| compound | symmetry | functional | density of states within about 0.2 eV of the Fermi energy [states/eV per atom] | Fermi-surface average of v_F [10⁵ m/s] |
|---|---|---|---|---|
| HgMoIr2 | P4/mmm | TM | 0.540 | 6.194 |